Simulation summary

Calculations on Sn2SeTe (Pmn21) (+0.8% uniaxial strain along [100]) with r²SCAN yield an electron effective mass of 0.22 m_e.
With GGA-PBEsol, we obtain for SrZrO3 (Cmcm, #63) (+3.6% shear strain between [100] and [001]) an electron effective mass of 0.61 m_e.